1. BeSe (beryllium selenide) (F4̄3m), under uniaxial tension along [111], all other stress components relaxed: PBEsol tensile Cauchy stress σ at a strain of 15% 14.0 GPa, tensile Cauchy stress σ at a strain of 16.2% 13.6 GPa, tensile Cauchy stress σ at a strain of 17.5% 13.0 GPa
2. Ru (ruthenium) (Fm3̄m), uniaxial strain ε_zz, z ⊥ (100), ε_xx = ε_yy = ε_xy = 0: PBEsol (remark: past the first instability in r2SCAN) tensile Cauchy stress σ at a strain of 27% 59.1 GPa, tensile Cauchy stress σ at a strain of 30% 58.2 GPa, tensile Cauchy stress σ at a strain of 33% 56.7 GPa
3. NbAl₃ (niobium trialuminide) (I4/mmm), D0₂₂, uniaxial tension along [101], other stresses relaxed: RPBE tensile Cauchy stress σ at a strain of 1% 2.32 GPa, tensile Cauchy stress σ at a strain of 2.5% 5.50 GPa, tensile Cauchy stress σ at a strain of 5% 10.0 GPa, tensile Cauchy stress σ at a strain of 7.5% 13.6 GPa, tensile Cauchy stress σ at a strain of 10% 16.3 GPa, tensile Cauchy stress σ at a strain of 12.5% 18.1 GPa
4. CdSe (F-43m), in tension along [100], other stresses relaxed: r²SCAN tensile Cauchy stress σ at a strain of 1% 0.26 GPa, tensile Cauchy stress σ at a strain of 2.5% 0.65 GPa, tensile Cauchy stress σ at a strain of 5% 1.44 GPa, tensile Cauchy stress σ at a strain of 7.5% 2.32 GPa, tensile Cauchy stress σ at a strain of 10% 3.30 GPa, tensile Cauchy stress σ at a strain of 12.5% 4.39 GPa
5. Al3Sc (Pm-3m), L12 structure, in tension along [211], other stresses relaxed: PBEsol tensile Cauchy stress σ at a strain of 1% 1.79 GPa, tensile Cauchy stress σ at a strain of 2.5% 4.22 GPa, tensile Cauchy stress σ at a strain of 5% 7.49 GPa, tensile Cauchy stress σ at a strain of 7.5% 9.76 GPa, tensile Cauchy stress σ at a strain of 10% 11.0 GPa, tensile Cauchy stress σ at a strain of 12.5% 11.9 GPa
6. Ge (germanium) (Fd3̄m), ordered alloy with Sb on 1 of 16 Ge sites, cell formula Ge₁₅Sb, SG R3m, charge 0, tensile axis [111], other σ_ij = 0: r²SCAN tensile Cauchy stress σ at a strain of 15% 11.5 GPa, tensile Cauchy stress σ at a strain of 17.5% 11.9 GPa, tensile Cauchy stress σ at a strain of 20% 11.7 GPa, tensile Cauchy stress σ at a strain of 22.5% 9.07 GPa
7. NiAl (Pm-3m), in tension along [210], other stresses relaxed: RPBE tensile Cauchy stress σ at a strain of 15% 10.8 GPa, tensile Cauchy stress σ at a strain of 17.5% 12.1 GPa, tensile Cauchy stress σ at a strain of 20% 13.3 GPa, tensile Cauchy stress σ at a strain of 22.5% 14.8 GPa, tensile Cauchy stress σ at a strain of 25% 16.3 GPa, tensile Cauchy stress σ at a strain of 27.5% 17.8 GPa
8. W (tungsten) (Im3̄m), ordered alloy with Mg on 1 of 16 W sites, neutral W₁₅Mg supercell, space group Pm-3m, uniaxial tension along [100], transverse stresses relaxed: r²SCAN tensile Cauchy stress σ at a strain of 1% 3.69 GPa, tensile Cauchy stress σ at a strain of 2.5% 8.75 GPa, tensile Cauchy stress σ at a strain of 5% 16.1 GPa, tensile Cauchy stress σ at a strain of 7.5% 21.6 GPa, tensile Cauchy stress σ at a strain of 10% 25.0 GPa, tensile Cauchy stress σ at a strain of 12.5% 26.9 GPa
9. Al₃Ir (P6₃/mmc), structure type Na₃As, tensile axis ∥ [101̄0], other σ_ij = 0: r²SCAN tensile Cauchy stress σ at a strain of 13.1% 12.3 GPa, tensile Cauchy stress σ at a strain of 13.4% 9.74 GPa, tensile Cauchy stress σ at a strain of 13.8% 8.85 GPa, tensile Cauchy stress σ at a strain of 15% 3.44 GPa
10. Si (silicon) (Fd3̄m), ordered alloy with S on 1 of 16 Si sites, cell formula Si₁₅S, SG R3m, charge 0, tensile axis [111], other σ_ij = 0: PBEsol (remark: the cell distorts with no load, and only one orientation of that was followed; a metastable form, as the cell has a lower one with no load) tensile Cauchy stress σ at a strain of 1% 1.38 GPa, tensile Cauchy stress σ at a strain of 2.5% 3.39 GPa, tensile Cauchy stress σ at a strain of 5% 6.57 GPa, tensile Cauchy stress σ at a strain of 7.5% 9.45 GPa
11. AlN (F-43m), in tension along [100], other stresses relaxed: PBEsol (remark: past the first instability in r2SCAN) tensile Cauchy stress σ at a strain of 37.5% 86.8 GPa, tensile Cauchy stress σ at a strain of 40% 88.8 GPa, tensile Cauchy stress σ at a strain of 42.5% 90.1 GPa, tensile Cauchy stress σ at a strain of 45% 90.6 GPa, tensile Cauchy stress σ at a strain of 47.5% 90.1 GPa, tensile Cauchy stress σ at a strain of 50% 88.2 GPa
12. InP (F-43m), ordered alloy with Cd on 1 of 8 In sites, neutral In7CdP8 cell of symmetry F-43m, in tension along [111], other stresses relaxed: RPBE tensile Cauchy stress σ at a strain of 15% 9.27 GPa, tensile Cauchy stress σ at a strain of 17.5% 9.08 GPa
13. Co (Fm-3m), in tension along [111], other stresses relaxed: r²SCAN (remark: past the first instability in PBEsol) tensile Cauchy stress σ at a strain of 12.5% 33.9 GPa, tensile Cauchy stress σ at a strain of 15% 36.3 GPa, tensile Cauchy stress σ at a strain of 17.5% 35.7 GPa, tensile Cauchy stress σ at a strain of 20% 35.5 GPa
14. GaSb (gallium antimonide) (F4̄3m), uniaxial strain ε_zz, z ⊥ (100), ε_xx = ε_yy = ε_xy = 0: RPBE tensile Cauchy stress σ at a strain of 1.2% 0.78 GPa, tensile Cauchy stress σ at a strain of 3% 1.91 GPa, tensile Cauchy stress σ at a strain of 6% 3.66 GPa, tensile Cauchy stress σ at a strain of 9% 5.18 GPa, tensile Cauchy stress σ at a strain of 12% 6.49 GPa, tensile Cauchy stress σ at a strain of 15% 7.60 GPa
15. TiSi2 (Cmcm), C49 structure, axes a < c < b, in tension along [100], other stresses relaxed: PBEsol tensile Cauchy stress σ at a strain of 1% 2.32 GPa, tensile Cauchy stress σ at a strain of 2.5% 5.59 GPa, tensile Cauchy stress σ at a strain of 5% 10.4 GPa, tensile Cauchy stress σ at a strain of 7.5% 14.5 GPa, tensile Cauchy stress σ at a strain of 10% 17.9 GPa, tensile Cauchy stress σ at a strain of 12.5% 20.5 GPa